{"compound": "bare MgO(100)", "system": "reaction Mg* + Zn(CH3)2(g) → [1 Zn in Mg's place]* + Mg(CH3)2(g) at a top Mg atom (originally bonded to 5 O), 1.41 nm² cell", "method": "ωB97M-V//r2SCAN+rVV10", "remark": "not checked against measurements", "reaction energy of the conversion [eV]": 2.90}
{"compound": "Y2O3 (bixbyite), (111) surface, no adsorbates", "system": "reaction Y* + GeCl4(g) → [1 Ge in Y's place, with 1 Cl adsorbed]* + YCl3(g) at a top Y atom (originally bonded to 5 O), cell area 1.94 nm²", "method": "ωB97M-V//r2SCAN+rVV10", "remark": "not checked against measurements", "reaction energy of the conversion [eV]": -0.79}
{"compound": "bare rutile GeO2(110)", "system": "reaction Ge* + WF6(g) → [1 W in Ge's place, with 2 F adsorbed]* + GeF4(g) at a top Ge atom (originally bonded to 5 O), 1.43 nm² cell", "method": "ωB97M-V//r2SCAN+rVV10", "remark": "not checked against measurements; sensitive to the slab's thickness", "reaction energy of the conversion [eV]": -0.99}
{"compound": "pristine anatase TiO2(101)", "system": "reaction Ti* + ZrCl4(g) → [1 Zr in Ti's place]* + TiCl4(g) at a top Ti atom (originally bonded to 5 O), cell area 1.55 nm²", "method": "rev-vdW-DF2//r2SCAN+rVV10", "remark": "not checked against measurements", "reaction energy of the conversion [eV]": 0.16}